compound	functional	remark	log10 of an upper bound on the rate constant in cm³ molecule⁻¹ s⁻¹ (100 °C, high-pressure limit)	log10 of an upper bound on the rate constant in cm³ molecule⁻¹ s⁻¹ (200 °C, high-pressure limit)	log10 of an upper bound on the rate constant in cm³ molecule⁻¹ s⁻¹ (300 °C, high-pressure limit)	log10 of an upper bound on the rate constant in cm³ molecule⁻¹ s⁻¹ (400 °C, high-pressure limit)
the gas-phase ligand exchange BHBr2 + BH3 → BH2Br + BH2Br	collision theory for hard spheres 5 Å across	not checked against measurements; no saddle was found, and the real rate may be far lower	-9.2	-9.2	-9.1	-9.1
the gas-phase protolysis InCl3 + (CH3)3CNH2 → In((CH3)3CNH)Cl2 + HCl	collision-limit rate theory on ωB97M-V//ωB97X-D3(BJ)	this method missed its lab check on rates; no saddle was found, and the real rate may be far lower; the pair may be trapped as a complex	-21.6	-19.2	-17.7	-16.6
gas-phase proton-transfer reaction ZrHF3 + H2 → ZrH2F2 + HF	collision-limit rate theory on CCSD(T)//ωB97X-D3(BJ)	the same calculation in ωB97M-V missed its lab check on rates; no saddle was found, and the real rate may be far lower	-39.0	-32.4	-28.2	-25.2
gas-phase formation of TaH3I2 and BH2I from TaH2I3 and BH3 via ligand exchange	collision-limit rate theory on CCSD(T)//ωB97X-D3(BJ)	not checked against measurements; no saddle was found, and the real rate may be far lower; the pair may be trapped as a complex	-19.0	-16.5	-14.8	-13.7
gas-phase reaction between NiCl2 and SiCl3 yielding NiCl and SiCl4 by abstraction	collision theory for hard spheres 5 Å across	not checked against measurements; no saddle was found, and the real rate may be far lower	-9.6	-9.5	-9.5	-9.4
gas-phase formation of HfH3I and SiH3I from HfH2I2 and SiH4 via ligand exchange	collision-limit rate theory on ωB97M-V//ωB97X-D3(BJ)	not checked against measurements; no saddle was found, and the real rate may be far lower; a second search found a slower path, over a saddle	-26.1	-22.3	-19.9	-18.1